DFT results

- gaseous Ta(HCOO)(CH3)3Cl: ωB97X-D3(BJ) electric dipole moment 2.67 D
- Ti replacing Ni at the Σ3 (111)[11̄0] symmetrical tilt grain boundary in C1 NiSi₂, area per solute atom of 0.88 nm²: RPBE (remark: not checked against measurements; a lower, rearranged form isn't counted) free-surface minus interface segregation energy per solute atom (Rice-Wang, negative = embrittling), with the most stable site on either fracture surface 0.88 eV